Computed values

K4PdPu3O12 (Im-3m) / r2SCAN+U / occupation n_3p per K atom 6.0 / mean energy of the filled potassium 3p states measured from the valence band edge -12.30 eV / occupation n_4d per Pd atom 8.4 / mean energy of the filled palladium 4d states measured from the valence band edge -2.39 eV / occupation n_6d per Pu atom 1.6 / mean energy of the filled plutonium 6d states measured from the valence band edge -3.77 eV
Hf2ZrSb (Cmcm) / r2SCAN / occupation n_5d per Hf atom 3.1 / occupied Hf 5d band center relative to the Fermi level -1.83 eV / occupation n_4d per Zr atom 3.2 / occupied Zr 4d band center relative to the Fermi level -2.05 eV / occupation n_5s per Sb atom 1.5 / occupied Sb 5s band center relative to the Fermi level -10.53 eV
Ta6MoIr (I4/mmm) / r2SCAN / 400–700 nm absorption cross section per volume of a sphere in water in the small-particle limit 12 μm²/μm³ / 700–1350 nm absorption cross section per volume of a sphere in water in the small-particle limit 4.3 μm²/μm³
Y2Ga3 (Fdd2) / r2SCAN / atomic volume 21 A^3/atom
SrSn5 (Immm) / r2SCAN / atomic volume 30 A^3/atom
ordered CaSn0.5Ge0.5 (Amm2) / r2SCAN / average atomic basin volume of calcium from Bader analysis 15.7 Å3 / average atomic basin volume of tin from Bader analysis 41.0 Å3 / average atomic basin volume of germanium from Bader analysis 37.6 Å3
NdGeBO5 (P21/c) / r2SCAN / occupation n_5d per Nd atom 1.1 / mean energy of the filled neodymium 5d states measured from the valence band edge -2.75 eV / occupation n_4s per Ge atom 0.6 / mean energy of the filled germanium 4s states measured from the valence band edge -7.63 eV / occupation n_4p per Ge atom 1.0 / mean energy of the filled germanium 4p states measured from the valence band edge -4.40 eV
Sr(SeH)Br (C2/m) / r2SCAN+rVV10 shifted to the HSE06 gap / photon energy at which the direct absorption coefficient reaches 1 μm⁻¹ 4.50 eV / calculated absorption onset relative to the band gap 0.20 eV / photon energy at which the direct absorption coefficient reaches 10 μm⁻¹ 5.07 eV / α_dir(589 nm) 0.00 per μm / photovoltaic efficiency limit of a 0.5 μm film from direct optical transitions 0.0 %
PbBi2NiO6 (R3) / r2SCAN+U / shortest Ni–O distance 2.08 angstrom / shortest Pb–O distance 2.13 angstrom / shortest Bi–O distance 2.27 angstrom
CsNa3Li12Ge4O16 (I4/m) / r2SCAN / bulk modulus divided by modulus of rigidity 1.94 / v_l 5.93 km/s / S-wave velocity V_S 3.28 km/s / Debye-averaged speed of sound 3.65 km/s / Debye temperature 486 K / minimum lattice thermal conductivity 1.4 W/(m·K)
Fe5C2 (C2/c) / r2SCAN (remark: elastically unstable) / elastic stiffness constant C46 -16.1 GPa
Sr2IrPt3Sn4 (P-4m2) / r2SCAN / bare plasma frequency ω_pl 4.10 eV / rms band velocity at the Fermi level 5.21 ×10⁵ m/s / ρ_0 × λ 16.2 ×10⁻¹⁶ Ω m² / lowest plasma frequency ω_p 1.90 eV / maximum plasma energy ħω_p 4.84 eV / ρλ product along the best axis 11.6 ×10⁻¹⁶ Ω m²